HSE06 + SOC gives Zn0.25Mg0.75S0.625Te0.375/MgSe on MgSe(001) a CBM of MgSe relative to Zn0.25Mg0.75S0.625Te0.375 of -0.020 eV, a VBM of Zn0.25Mg0.75S0.625Te0.375 relative to MgSe of 0.924 eV, a calculated bandgap of Zn0.25Mg0.75S0.625Te0.375 of 2.620 eV and a calculated bandgap of MgSe of 3.524 eV.
r2SCAN+rVV10 with HSE06 band edges predicts that Im-3m K(110) on a R-3m GaGeTe(0001) substrate (remark: this method failed a lab check: a barrier's change between two metals on one substrate) has an n-type Schottky barrier height of 0.06 eV and a p-type Schottky barrier height of 0.75 eV.
r2SCAN+rVV10 with dielectric-dependent hybrid r2SCAN band edges predicts that P-4m2 Ga2AsP(112) [zincblende (110)] on I-42d CuGaSe2(110), fit 2 (remark: not checked against measurements) has a VBM of Ga2AsP relative to CuGaSe2 of 0.00 eV and a CBM of Ga2AsP relative to CuGaSe2 of 0.52 eV.
r2SCAN with HSE06 band edges gives Y3Ge5 on ZnSe(001) (remark: this method failed a lab check: a barrier's change between two contacts on one III–V crystal; this method failed a lab check: a barrier's change between two nitrides or other such compounds on Si or Ge) an n-type Schottky barrier height of 1.09 eV and a p-type Schottky barrier height of 1.21 eV.
r2SCAN+rVV10 with HSE06 band edges predicts that Fd-3m LiGa(100) on F-43m YPtSb(100) (remark: this method failed a lab check: a barrier's change between two metals on one substrate) has an n-type Schottky barrier height of 0.74 eV and a p-type Schottky barrier height of -0.10 eV.
r2SCAN+rVV10 gives monolayer α-In2Se3 (tetrahedral In down) on a Td-MoTe2 electrode a work per unit area to rigidly separate the interface of 0.247 J/m2, a monolayer–substrate separation of 3.35 Å, a contact work function of 4.711 eV and a vacuum level (VL) shift due to the added sheet of 1.378 eV.
r2SCAN+rVV10 predicts that P63/mmc Ti(10-10)/Pmn21 AgCu2PS4(010) (remark: this method failed a lab check: work of separation) has a W_sep of 3.73 J/m2.
r2SCAN+rVV10 predicts that P42/mnm IrO2(101)/P21/c ZrO2(110) has a d_min (film–substrate) of 2.01 Å and an interface dipole of 1.11 eV.
Experiment gives Au on Ta2O5 a Schottky barrier for electrons of 1.6 eV (film, 298 K, gas-anodized oxide, Schottky emission). r2SCAN+rVV10 with HSE06 band edges predicts that Au(111) on top of B-type pentoxide-type Ta2O5(100) has an n-type Schottky barrier height of 0.84 eV.
r2SCAN+rVV10 predicts that Pbca HfO2(011)/Fm-3m Ag(111) (remark: an idealized interface; this method failed its lab check) has a frozen-ion A/C of the interface of 1.8 m²/F and a clamped-ion EOT penalty of 0.6 Å.
r2SCAN+rVV10 gives Fm-3m Pd(111)/P41212 TeO2(101) (remark: this method failed a lab check: work of separation) a W_sep of 1.12 J/m2.
r2SCAN+rVV10 with HSE06 band edges gives the F-43m ZnTe(110)/I-42d ZnSnSb2(110) interface (remark: not checked against measurements) a VBM of ZnTe relative to ZnSnSb2 of -0.75 eV and a CBM of ZnTe relative to ZnSnSb2 of 0.92 eV.
r²SCAN gives amorphous AlDyO3 deposited on 4H-SiC (remark: a learned potential made the glass) a density of the dielectric of 5.962 g/cm³ and an ε_∞ of the gate dielectric of 3.272.
r2SCAN+rVV10 with HSE06 band edges gives monolayer SnS2 on an Al(100) electrode (remark: the sheet didn't stay whole; this method failed a lab check: a barrier's change between two contacts, against spectra) an n-type Schottky barrier height of 0.041 eV and a p-type Schottky barrier height of 2.422 eV.
r2SCAN+rVV10 predicts that P-6m2 MoC(11-20)/P21 HfZrO4(10-2) [ferroelectric hafnia (210)] (remark: this method failed a lab check: work of separation) has a W_sep of 2.07 J/m2.
r2SCAN+rVV10 predicts that Cu(111) on WO3(010) (monoclinic tungsten trioxide structure) (remark: this method failed a lab check: a work of adhesion's change between two substrates) has a W_sep of 0.78 J/m2, a W_ad (capped at 2γ_metal) of 0.78 J/m2 and a Young–Dupré contact angle of 126 degrees.